We ran r2SCAN on N at the Σ5 (001) twist grain boundary in fcc Ir (one solute atom per 0.74 nm²) (remark: not checked against measurements) and found that its ΔE_seg,FS from interstitial bulk Ir, minimum-energy site on either fracture surface, negative if bound is -3.03 eV.